| compound | symmetry | system | theory | remark | result |
|---|---|---|---|---|---|
| rhombohedral LaAlO3 | R-3c | interstitial H, net spin 1 μB at charge 0 and 0 μB at charge -1 | HSE06 hybrid DFT | one charge is never the lowest (negative U); one vibration describes it poorly; such barriers missed their lab check, and real ones can be far lower | Marcus barrier for electron capture in charge state 0 0.04 eV |
| bare GaN(10-10) | - | surface Ga atom (bonded to 3 N, and to Cl of the adsorbate; 0.1 Å below the adsorbate-free surface's top heavy atom; Ga-N 1.88 to 1.97 Å, Ga-adsorbate Cl 2.52 Å) beside intact adsorbed Si2Cl6, coverage 1.01 per nm² | PBEsol ΔSCF on r2SCAN+rVV10 geometries | its lab check passed, but had no case like this; partly dissociated, with a bond stretched by over 18%; at best metastable, as a reacted form is lower | gallium 2p3/2 core-electron binding energy shift (ΔCEBE) from the same level in the substrate 1.31 eV |
| GeH(OCH₃)₃ + CH₃OH → Ge(OCH₃)₄ + H₂ (gas-phase protonolysis) | - | - | ωB97X-D3(BJ) | - | length of the first reactant's germanium–hydrogen bond undergoing reaction 1.53 Å; Ge–H Mayer bond order in the first reactant (reacting bond) 0.95; Hirshfeld charge of Ge in the first reactant 0.57 e; second reactant's reacting H–O bond length 0.96 Å; Mayer bond order of the second reactant's reacting hydrogen–oxygen bond 0.98 |
| P-doped silica glass (PSG, atomic P/Si = 1/8, Si₃₂P₄O₇₄ supercell) | - | reaction P-O + H2S → P-SH + H-O of one molecule with one P-O bond, in the product formed at one bond taken as typical, 1.55 Å long, attacked P 4-fold coordinated by O, leaving O attached to 1 P and 1 Si at 152° from the bond | r2SCAN+rVV10 | the glass is a bond-switching model | distance of the departing oxygen atom from the attacked phosphorus atom 2.80 Å; distance from the molecule-derived S to the attacked P site 2.04 Å; distance d(S–H) between the molecule's S and the H being transferred 4.45 Å; internuclear distance r from the migrating H to the leaving-group O 0.97 Å |
| monoclinic HfO2 | P21/c | Tc on Hf's site, charge +2, spin 1/2, about C1 symmetry, nucleus: O with 1 Tc at 1.82 Å and 2 Hf at 2.24 to 2.25 Å, 1.82 Å from the atom with the most spin | HSE06 hybrid DFT | - | ¹⁷O principal hyperfine coupling constant (smallest in magnitude) 6.64 MHz; intermediate-magnitude principal value of the ¹⁷O hyperfine tensor 21.1 MHz; principal component of A(¹⁷O) with the largest absolute value -22.4 MHz; core correction A_1c to the ¹⁷O Fermi-contact hyperfine coupling 1.19 MHz |
| interstitial H near the interface of orthorhombic Hf0.5Zr0.5O2(100) on amorphous Al2O3 | - | 3.5 Å into the amorphous Al2O3 from interface 1, bonded to 1 O at charge +1, bonded to 2 Al at charge -1 | HSE06 hybrid DFT | one site in one model; shallow levels aren't counted; its depth differs with its charge | most stable charge state for E_F at the valence band maximum of orthorhombic Hf₀.₅Zr₀.₅O₂ 1 e; favored charge state at E_F = E_C of orthorhombic Hf₀.₅Zr₀.₅O₂ -1 e |
| amorphous oxide with a metal composition of In:Ga:Zn = 4:1:1 | - | In atom (with a share of the trapped electrons; neighbours O at 2.15, 2.20, 2.25 and 2.29 Å; nearest metal In at 2.90 Å; 2.04 Å from the defect) at an O vacancy holding one H (charge -1; as H on metal; the missing O was bonded to 4 In; nearest metals In at 1.6 Å, In at 2.0 Å, In at 2.3 Å, In at 2.7 Å and In at 3.8 Å) | r2SCAN meta-GGA | such values missed their lab check, which had only other elements; a learned potential made the glass; it may ionize in a larger cell; metals trap two of the electrons, and in HSE06 such forms are almost never as stable as charge +1; the sign means little, as η is near 1 | ¹¹⁵In NMR quadrupolar coupling parameter C_Q 300 MHz; electric-field-gradient (EFG) asymmetry η 0.91 |
| 3C-silicon carbide | - | Co on the Si site (Co(Si)), 3C polytype, charge -1, spin 2, about D2d symmetry, nucleus: C with 4 Si at 1.88 to 1.89 Å, 3.61 Å from the atom with the most spin, mean of 8 alike | DD-PBE0 on HSE06 geometries | - | ¹³C Fermi contact term a -0.31 MHz; ¹³C anisotropic hyperfine parameter b (A∥ = a + 2b) 0.27 MHz; Voronoi spin population of the atom 0.003 electrons |
| rhodium aluminide | Pm-3m | Ti randomly substituted for Al, concentration 12% on the aluminum sublattice, 6.1 per 100 sites overall | DFT (PBEsol) | - | closest Ti···Ti contact 3.03 Å; minimum Ti–Al nearest-neighbor distance 2.94 Å; minimum Ti–Rh nearest-neighbor distance 2.56 Å; closest Al···Al contact 2.95 Å; minimum Al–Rh nearest-neighbor distance 2.56 Å; closest Rh···Rh contact 2.94 Å |
| gaseous AlH2Me | - | name: dihydrido(methyl)aluminium | binary-encounter-Bethe (BEB) theory on Hartree-Fock orbitals with an ωB97M-V threshold | this method missed its lab check | maximum total EI cross section 7.13 Å² |
| freestanding (110)-oriented rutile TiO₂ (P42/mnm) film 6 cation layers thick | - | unpassivated slab, 2×1 in-plane supercell, 1 Mg in place of Ti and 1 missing O per 38 Å², dopants in the second cation plane | one-shot HSE06 on r2SCAN+rVV10 orbitals and geometries | the same calculation in r2SCAN+rVV10 missed its lab check | ΔE_seg from the slab center, negative if favorable 0.074 eV per Mg |
| (111) face of bare aluminum | - | ordered monolayer of the thiol C11H24OS (R-SH → RS* + ½ H2, R = 11-hydroxyundecyl) | r2SCAN+rVV10 on rev-vdW-DF2 geometries | not checked against measurements; a thicker slab binds a little more weakly; a small difference, which magnifies errors | reaction energy per additional molecule as coverage goes from 3.63 to 4.15 nm⁻² (negative if favourable) -1.7 eV; reaction energy per additional molecule as coverage goes from 4.15 to 4.84 nm⁻² (negative if favourable) -1.6 eV |
| MgAl2O4 spinel | Fd-3m | Pt on Mg's site | DD-RSH-CAM | a further charge may be stable | lowest stable charge state -2 e |
| Al1 N1 Ti2 | P6₃/mmc | migration of the vanadium interstitial | PBEsol on r2SCAN geometries | - | local magnetic moment on V in the transition state 0 Bohr magnetons |
| transition state in the aqueous cleavage of the Si-H bond of SiH2(GeH3)-H (a cluster model of SiGe) by acid hydrolysis with H3O⁺ | - | 3 further explicit waters, etchant at 1 mol/L, direct path with no adduct; at this point: Si-O forms, Si-H breaks and 3 H transfers | B3LYP-D4/C-PCM | - | Si-H bond distance (bond to the leaving group) 1.707 Å; abs(ν_imag) 786 cm-1; incipient Si–O bond length 2.004 Å; ∠(forming bond, bond to LG) 176 deg |
| amorphous Ga-Zn mixed oxide with a molar Ga-to-Zn ratio of 1:5 | - | Zn atom (bonded to 4 O at 1.89 to 2.03 Å), no defects, quench #3 | HSE06 on r2SCAN geometries | such values missed their lab check; a learned potential made the glass; the sign means little, as η is near 1 | QCC C_Q for Zn-67 15.7 MHz |
| corundum (alumina) | - | Ta on the Al site (Ta(Al)), charge +1, spin 1/2, about C1 symmetry, nucleus: Al with 6 O at 1.85 to 1.98 Å, 3.59 Å from the atom with the most spin | HSE06 hybrid DFT | - | ²⁷Al C_Q 1.76 MHz; EFG asymmetry (V_xx − V_yy)/V_zz 0.36; Voronoi spin population of the atom 0.004 electrons; s-projected spin magnetization within the atom's PAW sphere 0.002 electrons; N_p↑ − N_p↓ in the atom's PAW sphere 0.002 electrons; integrated d spin density inside the atomic PAW sphere 0.001 electrons |
| clean (111) surface of iridium | - | band of the antisymmetric N-C stretch of CH3 bonded to N (mixed with the rock of CH3 bonded to N; the 3rd highest in wavenumber of 3 such; 3 modes per cell) at the reacting site after the step Ti(NMe2)4 → Ti(NMe2)3* + NMe2*, slab model with a cell area of 1.0 nm² | r2SCAN+rVV10 | not checked against measurements; the product may have lower forms | I_IR per cell (E ⊥ surface) 0.3 km/mol |
| the reaction COOH* → CO2* + H* on Rh(100) | - | - | r2SCAN+rVV10//rev-vdW-DF2 | the same calculation in rev-vdW-DF2 missed its lab check | forward activation barrier from the adsorbed reactant 1.17 eV |
| reaction TiCl4* → TiCl3* + Cl* on Al-terminated γ-TiAl(110) precovered with 17.5 Al per nm² | - | periodic surface cell of 1.37 square nanometres | harmonic transition-state theory on r2SCAN+rVV10//rev-vdW-DF2 | the same calculation in rev-vdW-DF2 missed its lab check on clean surfaces' barriers; the energy of spin polarization is rev-vdW-DF2's; DFT didn't follow the whole path; the slab's lower magnetic state isn't used; may be too fast, as any rise to the separated fragments isn't counted | decadic logarithm of the forward rate coefficient in s⁻¹ at 200 °C 9.4; decadic logarithm of the forward rate coefficient in s⁻¹ at 300 °C 10.0; decadic logarithm of the forward rate coefficient in s⁻¹ at 400 °C 10.4; log10 of the reactive sticking probability at 300 °C 0.0 |
| amorphous InGaZnO₄ (a-InGaZnO₄) | - | O atom (bonded to 2 In, 1 Ga and 1 Zn; to 1 In, 1 Ga and 1 Zn without the defect; 3.60 Å from the defect) at an O vacancy with one H 2.3 Å away (charge +1; as H on metal; the missing O was bonded to 1 In, 1 Ga and 2 Zn; the metals nearest to the vacant site are Ga at 2.0 Å, Zn at 2.2 Å, Zn at 2.4 Å, In at 3.0 Å and Ga at 3.1 Å) | LAK on r2SCAN geometries | such values missed their lab check; a learned potential made the glass; the sign means little, as η is near 1 | ¹⁷O quadrupole coupling constant (C_Q) -2.42 MHz |
| N substituting for the Si of a Si dangling bond with three C back-bonds near the interface of Al₂O₃ on 4H-SiC(0001) | - | depth 0.9 Å in the 4H-SiC, Al₂O₃ on Si-face (0001), interface 1 | HSE06 hybrid DFT | one site in one model | d(N–C), shortest bond of the N atom, q = -2 1.541 Å; atomic charge of N in the intrinsic atomic orbital basis, charge state -2 -0.60 e |
| aqueous cleavage of the Ge-Ge bond of Ge(OH)-Ge at a corner of a ten-atom cage cut from germanium and capped with H, as on a (111) face (a cluster model of germanium) by HF | - | 3 added explicit waters, c(etchant) = 1 mol/L, along the associative path | r2SCAN-D4/SMD//B3LYP-D4 | this method missed its lab check; no saddle was found, so a constrained structure stands in for it | Gibbs free energy of TS2 (Ge–Ge bond cleavage) relative to the separated reactants at 25 °C 130.1 kJ mol⁻¹ |
| V_O + F near the interface of a-HfO₂ on a-SiO₂ | - | 2.0 Å into the a-HfO₂ from interface 1 | r2SCAN meta-GGA | one site in one model; the defect moves or rebonds away from this site; a lower structure may be missing; not checked against measurements | DFT reaction energy of passivation against F₂ molecules, E_F at mid-gap in amorphous HfO₂ (negative values exothermic) -5.16 eV; defect passivation energy using HF precursor, 1/2 H₂ released, mid-gap Fermi level of amorphous HfO₂ (negative = energy released) -2.34 eV |